Computed values

Calculations on V4CuGa (space group Cmmm) with HSE06 yield a density of states within about 0.2 eV of the Fermi energy of 0.766 states/eV per atom. Calculations on CuNb3Ru4 (space group I4/mmm, #139) ((001) plane strained biaxially by -1.2%) with HSE06 yield a density of states within about 0.2 eV of the Fermi energy of 0.182 states/eV per atom. Calculations on Al2LaSc (space group Fm-3m, #225) with HSE06 yield a density of states within about 0.2 eV of the Fermi energy of 0.320 states/eV per atom and an average electron speed at the Fermi level of 5.527 10⁵ m/s. Calculations on AgPt2V (space group P4/mmm, #123) with r²SCAN yield a density of states within about 0.2 eV of the Fermi energy of 0.699 states/eV per atom and an average electron speed at the Fermi level of 4.788 10⁵ m/s. Calculations on YNiInSi2 (space group I-4m2) with HSE06 yield a density of states within about 0.2 eV of the Fermi energy of 0.321 states/eV per atom. Calculations on MgSn2Y (space group I4/mmm, #139) with optB88-vdW yield a density of states within about 0.2 eV of the Fermi energy of 0.434 states/eV per atom and an average electron speed at the Fermi level of 6.360 10⁵ m/s. Calculations on Co5Fe4 (space group I4/mmm, #139) with HISS (remark: doubtful: the cell isn't fully relaxed) yield a density of states within about 0.2 eV of the Fermi energy of 0.292 states/eV per atom, a spin polarization P close to the Fermi level of -25.70 % and a largest local spin magnetic moment μ_spin of 3.305 Bohr magnetons. Calculations on Ag5MgSr (space group I-4m2, #119) with HSE06 (remark: doubtful) yield a density of states within about 0.2 eV of the Fermi energy of 0.371 states/eV per atom. Calculations on TaMoIr2 (space group Pmmm) with MS2 yield a density of states within about 0.2 eV of the Fermi energy of 0.757 states/eV per atom and an average electron speed at the Fermi level of 5.246 10⁵ m/s. With HSEsol, we obtain for Cu2Ga3La (space group P6/mmm, #191) a density of states within about 0.2 eV of the Fermi energy of 0.243 states/eV per atom. With MS-B86bl, we obtain for TiVAlN (space group P-6m2) (on the lattice of TiTaAlN) a density of states within about 0.2 eV of the Fermi energy of 0.705 states/eV per atom. With r²SCAN, we obtain for HfAu4Al (space group Cmmm) a density of states within about 0.2 eV of the Fermi energy of 0.143 states/eV per atom, an orientationally averaged unscreened plasma frequency of 4.274 eV and a directionally averaged resistivity–mean free path product of 27.88 10⁻¹⁶ Ω m². Calculations on Ge2PdRhSr (space group I-4m2, #119) with LDA (VWN) yield a density of states within about 0.2 eV of the Fermi energy of 0.691 states/eV per atom. With r²SCAN, we obtain for Co2Ge2Y (space group I4/mmm, #139) ((001) plane strained biaxially by +3%) a density of states within about 0.2 eV of the Fermi energy of 0.787 states/eV per atom, a total energy per atom referenced to zero strain of 19.37 meV per atom and an average in-plane stress (tensile positive) of 6.242 GPa. With LAK, we obtain for OPb2SnSr (space group P4/mmm, #123) (remark: doubtful) a density of states within about 0.2 eV of the Fermi energy of 0.214 states/eV per atom. Calculations on PtRh (space group Pmmn, #59) with r²SCAN yield a density of states within about 0.2 eV of the Fermi energy of 1.623 states/eV per atom, an average electron speed at the Fermi level of 3.414 10⁵ m/s, a shear modulus (VRH average) of 114.2 GPa, a Hill Young's modulus EH of 301.2 GPa, a Poisson's ratio (Voigt–Reuss–Hill average) of 0.319 and a longitudinal sound velocity vl (polycrystalline) of 5.027 km s⁻¹. Calculations on Ag5Cu3 (space group P4/mmm, #123) (-1.5% [110] uniaxial strain) with rMS-RPBEl yield a density of states within about 0.2 eV of the Fermi energy of 0.271 states/eV per atom. Calculations on Cu2InTa (space group Fm-3m, #225) with PBEsol yield a density of states within about 0.2 eV of the Fermi energy of 0.486 states/eV per atom and an average electron speed at the Fermi level of 3.608 10⁵ m/s. With r²SCAN, we obtain for NaO3 (space group P21) (+1% uniaxial strain along [001], other dimensions held) a density of states within about 0.2 eV of the Fermi energy of 1.152 states/eV per atom, a total energy per atom referenced to zero strain of 0.204 meV per atom and a σ (uniaxial, tension positive) of 0.432 GPa. Calculations on Sc2TeS (space group R3m) (+2% biaxial strain in the (11-20) plane, other dimensions held) with BEEF-vdW (remark: doubtful: the average over energy may be far from the value at the Fermi level itself, and can even change the other way) yield a density of states within about 0.2 eV of the Fermi energy of 0.282 states/eV per atom. With LDA, we obtain for ordered W0.5Mo0.5O2 (space group Cmmm, #65) (-1.5% [001] uniaxial strain) a density of states within about 0.2 eV of the Fermi energy of 0.271 states/eV per atom. Calculations on Ge2LaPdSi (space group I4mm, #107) ((100) plane strained biaxially by +1%) with PBEsol yield a density of states within about 0.2 eV of the Fermi energy of 0.259 states/eV per atom and an average in-plane stress (tensile positive) of 1.203 GPa. Calculations on C15 TaV2 (space group Fd-3m, #227) ((111) plane strained biaxially by +0.8%) with PBEsol yield a density of states within about 0.2 eV of the Fermi energy of 1.482 states/eV per atom, a total energy per atom referenced to zero strain of 0.818 meV per atom and an average in-plane stress (tensile positive) of 1.363 GPa. With SOGGA, we obtain for Sc2CoAg (space group P4/mmm) a density of states within about 0.2 eV of the Fermi energy of 0.701 states/eV per atom, an average electron speed at the Fermi level of 3.998 10⁵ m/s, a spin polarization P close to the Fermi level of 2.99 % and a largest local spin magnetic moment μ_spin of 0.536 Bohr magnetons.